Calculated properties

## a-In–Ga–Zn–O with cation ratio In:Ga:Zn = 2:1:1, O atom (bonded to 3 In and 1 Zn at 1.93 to 2.51 Å), defect-free quenched configuration #1
r2SCAN with semicore states results
remark: such values missed their lab check; a learned potential made the glass
nuclear quadrupole coupling constant C_Q of ¹⁷O: -3.41 MHz

## a-In–Ga–Zn–O with cation ratio In:Ga:Zn = 1:4:1, O atom (bonded to 1 Ga and 3 Zn at 1.86 to 2.19 Å), defect-free quenched configuration #2
HSE06 on r2SCAN geometries results
remark: such values missed their lab check; a learned potential made the glass
nuclear quadrupole coupling constant C_Q of ¹⁷O: 3.74 MHz

## amorphous InGaZnO4, O atom (bonded to 2 Ga and 2 Zn; 2.80 Å from the defect) at an O vacancy (charge +2; the missing O was bonded to 2 Ga and 1 Zn; nearest metals Ga at 2.3 Å, Zn at 2.4 Å, Ga at 2.4 Å, Ga at 3.1 Å and In at 3.5 Å)
HSE06 on r2SCAN geometries results
remark: such values missed their lab check; a learned potential made the glass
nuclear quadrupole coupling constant C_Q of ¹⁷O: 4.35 MHz

## a-In–Ga–Zn–O with cation ratio In:Ga:Zn = 1:2:1, O atom (bonded to 2 In, 1 Ga and 1 Zn; 2.94 Å from the defect) at an O vacancy (charge 0; the missing O was bonded to 1 Ga and 3 Zn; nearest metals Zn at 1.5 Å, Zn at 1.6 Å, Zn at 1.6 Å, Ga at 2.7 Å and In at 3.5 Å)
r2SCAN results
remark: such values missed their lab check; a learned potential made the glass
nuclear quadrupole coupling constant C_Q of ¹⁷O: -2.85 MHz
quadrupolar asymmetry: 0.49

## a-In–Ga–Zn–O with cation ratio In:Ga:Zn = 4:1:1, O atom (bonded to 3 In and 1 Zn; 2.64 Å from the defect) at interstitial H (charge -1; as H on metal; nearest metals In at 1.9 Å, In at 2.2 Å, In at 2.5 Å, In at 2.6 Å and Zn at 3.2 Å)
LAK on r2SCAN geometries results
remark: such values missed their lab check; a learned potential made the glass; usually not the lowest form at this charge; includes a lasting rearrangement of the glass
nuclear quadrupole coupling constant C_Q of ¹⁷O: 3.03 MHz

## amorphous InGaO_x (In/Ga = 3/1), O atom (bonded to 3 In; 3.82 Å from the defect) at an O vacancy holding two H (charge +2; as one H on metal and a hydroxyl; the missing O was bonded to 2 In and 2 Ga; nearest metals Ga at 2.0 Å, In at 2.2 Å, Ga at 2.2 Å, In at 2.7 Å and Ga at 3.4 Å)
HSE06 on r2SCAN geometries results
remark: such values missed their lab check; a learned potential made the glass
nuclear quadrupole coupling constant C_Q of ¹⁷O: 6.14 MHz

## a-In–Ga–Zn–O with cation ratio In:Ga:Zn = 2:3:1, O atom (bonded to 4 In at 2.12 to 2.45 Å), defect-free quenched configuration #2
r2SCAN with semicore states results
remark: such values missed their lab check; a learned potential made the glass
nuclear quadrupole coupling constant C_Q of ¹⁷O: 2.92 MHz

## amorphous InZnO_x (In/Zn = 1/3), O atom (neighbours Zn at 1.96 Å (which has 4 O), In at 2.18 Å (6 O), In at 2.26 Å (6 O), In at 2.38 Å (6 O); 3.27 Å from the defect) at an O vacancy (charge 0; the missing O was bonded to 1 In and 3 Zn; nearest metals Zn at 1.8 Å, Zn at 1.8 Å, Zn at 1.8 Å, In at 2.2 Å and Zn at 3.1 Å)
LAK on r2SCAN geometries results
remark: such values missed their lab check; a learned potential made the glass; includes a lasting rearrangement of the glass
nuclear quadrupole coupling constant C_Q of ¹⁷O: 2.08 MHz
quadrupolar asymmetry: 0.23

## a-In–Ga–Zn–O with cation ratio In:Ga:Zn = 2:1:2, O atom (bonded to 3 In; 3.89 Å from the defect) at an O vacancy holding one H (charge -1; as H on metal; the missing O was bonded to 1 In, 1 Ga and 2 Zn; nearest metals Ga at 1.5 Å, In at 1.9 Å, Zn at 2.2 Å, In at 3.0 Å and In at 3.6 Å)
LAK on r2SCAN geometries results
remark: such values missed their lab check; a learned potential made the glass; metals trap two of the electrons, and in HSE06 such forms are almost never as stable as charge +1
nuclear quadrupole coupling constant C_Q of ¹⁷O: 4.40 MHz

## a-In–Ga–Zn–O with cation ratio In:Ga:Zn = 4:2:3, O atom (neighbours Zn at 1.92 Å (which has 3 O), Ga at 2.10 Å (5 O), In at 2.10 Å (5 O), In at 2.58 Å (6 O); 3.3 Å from the defect) at an O vacancy (charge 0; the missing O was bonded to 1 In, 1 Ga and 1 Zn; nearest metals Ga at 1.5 Å, In at 1.7 Å, Zn at 2.3 Å, In at 3.2 Å and Zn at 3.4 Å)
HSE06 on r2SCAN geometries results
remark: such values missed their lab check; a learned potential made the glass
nuclear quadrupole coupling constant C_Q of ¹⁷O: 1.83 MHz
quadrupolar asymmetry: 0.44

## amorphous In2O3, O atom (bonded to 4 In; 2.81 Å from the defect) at an O vacancy holding two H (charge +2; as one H on metal and a hydroxyl; the missing O was bonded to 4 In; nearest metals In at 1.9 Å, In at 2.2 Å, In at 2.3 Å, In at 2.5 Å and In at 3.7 Å)
LAK on r2SCAN geometries results
remark: such values missed their lab check; a learned potential made the glass
nuclear quadrupole coupling constant C_Q of ¹⁷O: 2.02 MHz

## a-In–Ga–Zn–O with cation ratio In:Ga:Zn = 1:1:2, O atom (bonded to 1 Ga and 3 Zn at 1.86 to 2.19 Å), defect-free quenched configuration #4
r2SCAN with semicore states results
remark: such values missed their lab check; a learned potential made the glass; the sign means little, as η is near 1
nuclear quadrupole coupling constant C_Q of ¹⁷O: -2.98 MHz

## a-In–Ga–Zn–O with cation ratio In:Ga:Zn = 3:1:2, O atom (bonded to 3 In; 3.48 Å from the defect) at interstitial H (charge +1; as a hydroxyl; nearest metals Zn at 2.3 Å, Zn at 2.3 Å, In at 2.6 Å, In at 2.9 Å and In at 3.0 Å)
HSE06 on r2SCAN geometries results
remark: such values missed their lab check; a learned potential made the glass
nuclear quadrupole coupling constant C_Q of ¹⁷O: 4.73 MHz

## amorphous InZnO_x (In/Zn = 1/1), O atom (bonded to 3 In and 1 Zn; 3.16 Å from the defect) at interstitial H (charge +1; as a hydroxyl; nearest metals Zn at 2.4 Å, In at 2.5 Å, Zn at 2.6 Å, In at 2.7 Å and Zn at 2.7 Å)
LAK on r2SCAN geometries results
remark: such values missed their lab check; a learned potential made the glass; includes a lasting rearrangement of the glass
nuclear quadrupole coupling constant C_Q of ¹⁷O: 1.64 MHz

## amorphous Ga2O3, O atom (bonded to 3 Ga at 1.83 to 2.11 Å), defect-free quenched configuration #4
r2SCAN results
remark: such values missed their lab check; a learned potential made the glass
nuclear quadrupole coupling constant C_Q of ¹⁷O: 5.18 MHz
quadrupolar asymmetry: 0.11

## a-In–Ga–Zn–O with cation ratio In:Ga:Zn = 5:1:6, O atom (bonded to 3 In and 1 Zn; 3.64 Å from the defect) at interstitial H (charge +1; as a hydroxyl; nearest metals Zn at 2.4 Å, Zn at 2.6 Å, In at 2.7 Å, In at 2.9 Å and Zn at 3.0 Å)
r2SCAN results
remark: such values missed their lab check; a learned potential made the glass
nuclear quadrupole coupling constant C_Q of ¹⁷O: -1.98 MHz
quadrupolar asymmetry: 0.47

## a-In–Ga–Zn–O with cation ratio In:Ga:Zn = 5:1:3, O atom (neighbours Zn at 1.93 Å (which has 3 O), In at 2.07 Å (4 O), In at 2.10 Å (6 O); 2.83 Å from the defect) at an O vacancy holding one H (charge -1; as H on metal; the missing O was bonded to 3 In and 1 Zn; nearest metals In at 1.9 Å, Zn at 2.3 Å, In at 2.3 Å, In at 2.5 Å and In at 3.7 Å)
LAK on r2SCAN geometries results
remark: such values missed their lab check; a learned potential made the glass; it may ionize in a larger cell; metals trap two of the electrons, and in HSE06 such forms are almost never as stable as charge +1; the sign means little, as η is near 1
nuclear quadrupole coupling constant C_Q of ¹⁷O: -3.47 MHz
quadrupolar asymmetry: 0.91

## a-In–Ga–Zn–O with cation ratio In:Ga:Zn = 1:1:4, O atom (bonded to 1 Ga and 3 Zn; 3.84 Å from the defect) at an O vacancy (charge 0; the missing O was bonded to 4 Zn; nearest metals Zn at 1.5 Å, Zn at 1.8 Å, Zn at 1.9 Å, Zn at 3.2 Å and Zn at 3.3 Å)
HSE06 on r2SCAN geometries results
remark: such values missed their lab check; a learned potential made the glass
nuclear quadrupole coupling constant C_Q of ¹⁷O: -2.77 MHz

## amorphous InGaO_x (In/Ga = 1/1), O atom (bonded to 1 In and 2 Ga at 1.85 to 2.15 Å), defect-free quenched configuration #2
r2SCAN results
remark: such values missed their lab check; a learned potential made the glass
nuclear quadrupole coupling constant C_Q of ¹⁷O: 3.47 MHz
quadrupolar asymmetry: 0.77

## a-In–Ga–Zn–O with cation ratio In:Ga:Zn = 2:2:1, O atom (bonded to 3 Ga; 2.56 Å from the defect) at interstitial H (charge -1; as H on metal; nearest metals Zn at 1.7 Å, Ga at 1.7 Å, Ga at 3.1 Å, Ga at 3.4 Å and Zn at 3.5 Å)
HSE06 on r2SCAN geometries results
remark: such values missed their lab check; a learned potential made the glass; usually not the lowest form at this charge
nuclear quadrupole coupling constant C_Q of ¹⁷O: 6.73 MHz

## amorphous GaZnO_x (Ga/Zn = 5/1), O atom (bonded to 2 Ga; 2.85 Å from the defect) at interstitial H (charge -1; as H on metal; nearest metals Ga at 1.5 Å, Ga at 2.0 Å, Ga at 3.2 Å, Zn at 3.3 Å and Ga at 3.6 Å)
HSE06 on r2SCAN geometries results
remark: such values missed their lab check; a learned potential made the glass; usually not the lowest form at this charge; includes a lasting rearrangement of the glass
nuclear quadrupole coupling constant C_Q of ¹⁷O: -5.30 MHz

## amorphous Ga-Zn oxide (Ga:Zn = 2:1), O atom (bonded to 1 Ga and 2 Zn; 3.27 Å from the defect) at an O vacancy (charge +2; the missing O was bonded to 1 Ga and 2 Zn; nearest metals Ga at 1.9 Å, Zn at 2.9 Å, Ga at 2.9 Å, Zn at 3.0 Å and Zn at 3.1 Å)
r2SCAN results
remark: such values missed their lab check; a learned potential made the glass
nuclear quadrupole coupling constant C_Q of ¹⁷O: 5.33 MHz
quadrupolar asymmetry: 0.35

## amorphous In-Ga oxide (In:Ga = 1:2), O atom (bonded to 3 In and 1 Ga; 3.63 Å from the defect) at interstitial H (charge -1; as a hydroxyl; nearest metals In at 2.6 Å, In at 2.7 Å, Ga at 2.9 Å, Ga at 3.0 Å and Ga at 3.2 Å)
HSE06 on r2SCAN geometries results
remark: such values missed their lab check; a learned potential made the glass; metals trap two of the electrons, and in HSE06 such forms are almost never as stable as charge +1; includes a lasting rearrangement of the glass
nuclear quadrupole coupling constant C_Q of ¹⁷O: 2.52 MHz

## amorphous In-Ga oxide (In:Ga = 1:5), O atom (of a hydroxyl; neighbours Ga at 1.91 Å (which has 4 O), Ga at 1.97 Å (5 O); H at 0.999 Å; 1.0 Å from the defect) at interstitial H (charge +1; as a hydroxyl; nearest metals Ga at 2.3 Å, Ga at 2.4 Å, Ga at 2.5 Å, In at 3.1 Å and In at 3.2 Å)
LAK on r2SCAN geometries results
remark: such values missed their lab check; a learned potential made the glass
nuclear quadrupole coupling constant C_Q of ¹⁷O: 4.91 MHz
quadrupolar asymmetry: 0.89